Computed values

Crystal & Space group & Case & Method & Remark & Result \\
\hline
Ta & Im-3m & He migration by the interstitial mechanism & PBEsol on rescaled r²SCAN geometries & not checked against measurements & 3D migration energy barrier E$_{m}$ without zero-point correction 0.10 eV; ZPE-corrected 3D migration barrier (ZPE from r2SCAN) 0.09 eV \\
(0001)-oriented α-Al$_{2}$O$_{3}$ with its surface hydroxylated to 15.3 bridging OH per nm² & - & N atom (in a molecule with no bond to the surface; bonded to C and N; accepting 2 H bonds from O) of intact adsorbed 1,2,4-triazole, coverage 0.73 per nm² & PBEsol ΔSCF on r²SCAN+rVV10 geometries & not checked against measurements & core-level N 1s binding-energy shift (relative to N bonded to C and N in gaseous triazole) -1.40 eV \\
bimolecular oxidative-addition reaction between Pt(CH$_{3}$)$_{2}$(g) and HF(g) producing PtH(CH$_{3}$)$_{2}$F(g) & - & - & ωB97X-D3(BJ) & - & net atomic charge of Pt in the product from Hirshfeld population analysis 0.47 e \\
CH$_{3}$O adsorbed on the Rh(211) surface with 1.7 preadsorbed acetylacetonate ligands per nm² & - & 1.78 nm² cell, acac: acetylacetonate & r²SCAN+rVV10//rev-vdW-DF2 & the same calculation in rev-vdW-DF2 missed its lab check on clean surfaces; the slab's lower magnetic state isn't used; the clean surface's cell may differ in width & coverage-induced change in adsorption energy from the clean surface (positive if weaker) 0.00 eV \\
α-cristobalite SiO2(101) with 4.9 single silanols per nm² & - & band of the C-H stretch of CH bonded to two C and O (2 modes per cell) at the reacting site after the step O-SiMe3* + [AlMe2(OiPr)]2 → O-Al2Me3(OiPr)2* + SiMe4 (earlier: SiMe3(NMe2) binds at O-H and loses NMe2 as HNMe2), 1.6 nm² cell & rev-vdW-DF2 & such values missed their lab check in r2SCAN+rVV10; the product may have lower forms & mean harmonic wavenumber weighted by IR intensity 2939 cm^-1 \\
amorphous indium-zinc oxide (1:2 In:Zn) & - & Zn atom (bonded to 4 O; to 5 O without the defect; 3.57 Å from the defect) at an O vacancy with one H 2.6 Å away (charge -1; as H on metal; the missing O was bonded to 2 In and 1 Zn; the metals nearest to the vacant site are Zn at 1.7 Å, In at 1.7 Å, In at 1.9 Å, In at 3.2 Å and Zn at 3.7 Å) & HSE06 on r²SCAN geometries & such values missed their lab check; a learned potential made the glass; metals trap two of the electrons, and in HSE06 such forms are almost never as stable as charge +1 & ⁶⁷Zn NMR quadrupolar coupling parameter C_Q -17.5 MHz \\
amorphous oxide with a metal composition of In:Ga:Zn = 3:2:1 & - & O atom (neighbours Ga at 1.84 Å (which has 4 O), Zn at 1.96 Å (4 O), In at 2.04 Å (4 O); 2.72 Å from the defect) at an O vacancy (charge +2; the missing O was bonded to 2 In and 1 Zn; nearest metals In at 2.3 Å, In at 2.6 Å, Zn at 2.8 Å, Ga at 2.9 Å and Ga at 3.4 Å) & LAK with a full core hole on r²SCAN geometries & such values missed their lab check; a learned potential made the glass & O K-edge onset energy relative to that of the same atom in the defect-free cell -0.62 eV; O K-edge XAS centroid shift vs. the same atom in the defect-free structure -0.22 eV \\
antipolar orthorhombic (Pbca) ZrO$_{2}$ with Mg on 3.12% of cation sites, compensating vacancies on 1.56% and uncompensated vacancies on 1.56% of O sites & - & stress-free, one quasi-random Zr31MgO62 cell & HSE06 on r²SCAN+rVV10 geometries & not checked against measurements & HOMO energy relative to the polar Pca2_1 phase, anion-aligned -0.08 eV; conduction band edge relative to that of the polar Pca21 phase, with levels aligned at the anions -0.12 eV \\
F-43m GaAs host with phosphorus incorporated at 1.56% of the arsenic lattice positions (3.4×10²⁰ cm⁻³) & - & periodic array of neutral dopants, at the undoped r2SCAN lattice, no spin-orbit coupling & TASK on r²SCAN geometries & not checked against measurements & number of itinerant carriers in the host bands per dopant 0.00 \\
β-Si$_{3}$N$_{4}$(0001) with 6.0 × 10¹⁴ NH$_{2}$/cm² and 6.0 × 10¹⁴ NH/cm² & - & etch step (*N)2(*NH)Ge(NH2) + HF(g) + H2O(g) → (*N)2(*NH)GeF + H2O(g) + NH3(g) (HF replacing NH2, with H2O as the proton's relay; Ge in place of the reacting Si atom), 1.50 nm² cell & HSE06-D3(BJ)//r²SCAN+rVV10 with a CCSD(T) cluster correction & r2SCAN+rVV10 missed its lab check on barriers & activation barrier relative to the adsorbed reactants 1.12 eV \\
adsorbate-free Pt(111) surface & - & ordered monolayer of the phosphonic acid C12H27O3P (R-PO(OH)2 → RPO3H* + ½ H2, R = dodecyl), 4.28 molecules per nm², 2 per cell & r²SCAN+rVV10 on rev-vdW-DF2 geometries & this kind of calculation missed its lab check; such changes were mostly too negative & work function change upon coating -2.14 eV \\
polar orthorhombic (Pca21) HfO$_{2}$ with Al on 3.12% of the cation sites and V on 3.12% of the cation sites & - & stress-free, one quasi-random Hf30AlVO64 cell, lowest unconstrained path found for polarization reversal in 32 formula units & PBEsol & not checked against measurements & transition-state energy for polarization switching, relative to the initial polar state 38.9 meV per formula unit \\
monoclinic zirconium(IV) oxide & P2$_{1}$/c & Vac$_\text{O}$–Cl$_\text{O}$ pair, charge +2, spin 1/2, on the O site with 3 Zr at a mean 2.09 Å and the O site with 3 Zr at a mean 2.09 Å, about C1 symmetry, nucleus: O with 4 Zr at 2.09 to 2.27 Å, 2.09 Å from the atom with the most spin & PBEsol on HSE06 geometries & - & ¹⁷O isotropic hyperfine coupling constant -5.80 MHz; anisotropic ¹⁷O hyperfine coupling constant b (A∥ = a + 2b) -1.57 MHz; e²qQ/h for ¹⁷O -0.74 MHz; Voronoi atomic spin population ρ 0.011 electrons \\
zinc-blende CdTe & F-43m & interstitial Al & DD-RSH-CAM & a lower state may be missing; spin-orbit coupling matters here, and is left out; a charge may not be stable; the guest may have taken a host atom's site; this method missed its lab check & ε(3+/2+) − E$_{v}$ 1.03 eV; E$_{c}$ − ε(3+/2+) 0.93 eV; ε(2+/1+) − E$_{v}$ 1.13 eV; E$_{c}$ − ε(2+/1+) 0.84 eV \\
a regular Si-O bond near the interface of HfSiO4 on Si(001) & - & 0.1 Å into the Si from interface 1, the upper (001) face of Si against HfSiO4, total charge 0, reaction: Si-O + H2 → Si-H + H-O & HISS & one path at one site in one model; not checked against measurements & initial-state energy relative to the isolated neutral site and gas-phase H$_{2}$ 0.23 eV; transition-state energy relative to the isolated neutral site and gas-phase H$_{2}$ 2.40 eV; final-state energy relative to the isolated neutral site and gas-phase H$_{2}$ 1.23 eV \\
bare Ir(111) & - & band of the bend of CH bonded to two C and Ru (mixed with the C-C stretch of CH bonded to two C and Ru; twist of CH2 bonded to two C; the 2nd highest in wavenumber of 5 such; 4 modes per cell) at the reacting site after the step Ru(EtCp)2 → C14H17Ru* + H* (Ru(EtCp)2 dissociates at a C-H bond of an ethyl's CH3), 1.0 nm² cell & r²SCAN+rVV10 & such values missed their lab check in r2SCAN+rVV10; the product may have lower forms & mean harmonic wavenumber weighted by IR intensity 1249 cm^-1; harmonic band position after H → D exchange 1019 cm^-1 \\
hexagonal zinc monoxide (ZnO) & P6$_{3}$mc & wurtzite structure, under a constant hydrostatic tension of 2 GPa, in shear on (0001) along [1-100], other stresses relaxed, stress and strain counted from the hydrostatic state & r2SCAN & - & d(Zn–O) of the most stretched bond at shear strain γ = 35% 2.089 angstrom; d(Zn–O) of the most stretched bond at shear strain γ = 36.8% 2.118 angstrom; d(Zn–O) of the most stretched bond at shear strain γ = 38.5% 2.162 angstrom \\
gaseous Mo(CH3N(CH3)NH)Br3 & - & - & ωB97X-D3(BJ) & - & total dipole moment 7.29 D \\
beta-gallium sesquioxide & C2/m & Mo$_\text{Ga}$ center, on the Ga site with 6 O neighbours at a mean 2.00 Å, net spin 0 μB at charge +3 and 1 μB at charge +2, in a metastable form at charge +3 & DD-r²SCAN & such barriers missed their lab check, and real ones can be far lower & Marcus barrier for conduction-band electron capture by the +3 charge state 1.62 eV \\
amorphous gallium-zinc oxide (1:1 Ga:Zn) & - & O atom (bonded to 3 Ga and 1 Zn; 3.47 Å from the defect) at an O vacancy (charge +2; the missing O was bonded to 2 Ga and 1 Zn; nearest metals Zn at 1.6 Å, Ga at 2.2 Å, Ga at 2.6 Å, Zn at 3.2 Å and Ga at 3.3 Å) & HSE06 on r²SCAN geometries & such values missed their lab check; a learned potential made the glass; includes a lasting rearrangement of the glass & C_Q (e²qQ/h) of ¹⁷O 2.56 MHz \\
the gas-phase dissociation SiMe3(CF3) → SiMe2(CF3) + CH3 & - & - & CCSD(T)//ωB97X-D3(BJ) & not checked against measurements & bond dissociation energy D_0 4.01 eV \\
amorphous indium-gallium oxide (1:5 In:Ga) & - & O atom (bonded to 1 In and 2 Ga; 1.66 Å from the defect) at an O vacancy (charge +2; the missing O was bonded to 3 Ga; nearest metals Ga at 1.4 Å, Ga at 2.2 Å, Ga at 2.4 Å, Ga at 3.4 Å and Ga at 3.5 Å) & r2SCAN & such values missed their lab check; a learned potential made the glass; the structure isn't a minimum in HSE06; includes a lasting rearrangement of the glass & C_Q (e²qQ/h) of ¹⁷O 6.42 MHz; asymmetry parameter of the nuclear quadrupole interaction 0.12 \\
cubic scandium sesquioxide & - & Vac$_\text{O}$–N$_\text{O}$ pair, in its lowest form at each charge & DD-r²SCAN & not checked against measurements & lowest principal value of the elastic dipole tensor for q = +1, E$_{F}$ = E$_{VBM}$ (positive = expansive) -0.3 eV; P$_{2}$ (principal elastic dipole components ordered P$_{1}$ ≤ P$_{2}$ ≤ P$_{3}$, positive = expansive), q = +1, E$_{F}$ = E$_{VBM}$ 6.4 eV; largest principal elastic dipole component, q = +1, Fermi level referenced to and set at the VBM (positive sign for lattice dilation) 7.0 eV \\
bare TiN(100) & - & N atom (in C12H29N3Ta; bonded to 2 C and Ta) of the adsorbed product of the step Ta(NtBu)(NEt2)3 → Ta(NtBu)(NEt2)2* + NEt2*, coverage 0.86 per nm² & PBEsol ΔSCF on r²SCAN+rVV10 geometries & its lab check passed, but had no case like this; the product may have lower forms; the hole is probably overscreened in this small cell & binding energy of the N 1s photoemission line (zero at the Fermi level, calibrated using one measured line) 399.23 eV; binding energy offset of the nitrogen 1s photoemission peak from the substrate's own peak 1.79 eV \\
one O$_{2}$ molecule on monolayer h-BN (free-standing) with a bicyclic 10-atom pore, one H on each of its 8 edge atoms & - & the relaxed defect's two sides differ, and one is called the upper, at the transition state for passing through & r²SCAN+rVV10 & the molecule can also react with the sheet & height of its centre of mass above the sheet's mid-plane -0.17 Å; radial distance of the mass center from the surface normal through the defect center 0.15 angstrom; tilt angle of the molecular axis from the sheet normal 19 degrees; charge carried by the molecule according to Bader partitioning -0.03 e; shortest O(molecule)–H(sheet) distance 2.39 angstrom; oxygen-oxygen bond length in the molecule 1.225 angstrom \\
hydroxylated monoclinic HfO2(001), with 7.6 bridging OH per nm², then modified (OH replaced by F: 5.7 per nm²) & - & recoil ejection of HfF from the surface, kick along the outward normal to the group HfF as a whole with ligands that it shared with its neighbours, which has 4 Hf-O, 1 Hf-F and 1 F-Hf bonds to the surface and whose Hf lies 1.16 Å below the highest atom, 1.06 nm² cell at 0 K & r²SCAN molecular dynamics & not checked against measurements; may be off, as the trajectory didn't conserve energy well & est. post-escape outward K.E. of HfF$_{2}$O (recoil energy 16.4 eV) 0.36 eV \\
amorphous indium-zinc oxide (1:5 In:Zn) & - & defect-free, quenched sample 6 & HSE06 ΔSCF on r²SCAN geometries & such values missed their lab check; a learned potential made the glass & Δ[E$_{B}$(O 1s) − E$_{B}$(In 3d)] (mean binding energies, relative to crystalline In$_{2}$O$_{3}$) 0.01 eV; Δ[E$_{B}$(O 1s) − E$_{B}$(Zn 2p)] (mean binding energies, relative to crystalline ZnO) -0.54 eV \\
zinc-blende GaAs & F-43m & As on Ga's site next to Zn on Ga's site, in its lowest form at each charge & r2SCAN & - & lowest principal value of the elastic dipole tensor for q = -1, E$_{F}$ = E$_{VBM}$ (positive = expansive) 2.0 eV; P$_{2}$ (principal elastic dipole components ordered P$_{1}$ ≤ P$_{2}$ ≤ P$_{3}$, positive = expansive), q = -1, E$_{F}$ = E$_{VBM}$ 5.5 eV; largest principal elastic dipole component, q = -1, Fermi level referenced to and set at the VBM (positive sign for lattice dilation) 5.9 eV \\
C dangling bond (backed by three Si) with added OH near the interface of Al2O3 on 4H-SiC(0001) & - & 1.0 Å into the 4H-SiC from interface 2, the C face, (000-1), of 4H-SiC against Al2O3 & HISS & one site in one model; the site was built around H, so may be tight; a lower structure may be missing; includes a wider rearrangement of the stack; involves a charge that breaks a bond of the interface's own; its depth differs with its charge; not checked against measurements & passivation reaction energy (negative if exothermic) exchanging atoms with O2 molecules and H2 molecules (Fermi level at mid-gap of 4H-SiC) -4.20 eV; passivation energy using H$_{2}$O, liberating 1/2 H$_{2}$, negative when exothermic, with E$_{F}$ at gap centre of 4H-SiC -1.44 eV \\
amorphous oxide with a metal composition of In:Ga:Zn = 1:4:1 & - & O atom (bonded to 3 Ga at 1.87 to 1.93 Å), defect-free, quenched sample 5 & LAK on r²SCAN geometries & such values missed their lab check; a learned potential made the glass & C_Q (e²qQ/h) of ¹⁷O 5.64 MHz \\
Ru2Al3 & I4/mmm & Mo migration by the vacancy mechanism, on Ru's site, paired with a vacancy of Ru, rich limits set by the pure elements or spontaneous vacancies, ignoring other compounds & RPBE on r²SCAN geometries & the same calculation in r2SCAN missed its lab check; an upper bound; diffusion in real samples may be far faster & E$_{a}$ for diffusion, equilibrium c$_{v}$, Ru-rich 5.05 eV; E$_{a}$ for diffusion, equilibrium c$_{v}$, Al-rich 3.36 eV \\
rutile GeO2 & P42/mnm & vanadium (V, which isn't a vacancy) on Ge's site, charge 0, spin 1/2, about D2h symmetry, nucleus: Ge with 6 O at 1.88 to 1.91 Å, 3.43 Å from the atom with the most spin, mean of 4 alike & HSE06 & - & ⁷³Ge NQCC (eQV_zz/h) 16.3 MHz; nuclear quadrupole coupling asymmetry η 0.51; Voronoi atomic spin population ρ 0.003 electrons; s contribution to the site's PAW-sphere spin magnetisation 0.002 electrons; integrated p spin density inside the atomic PAW sphere 0.002 electrons \\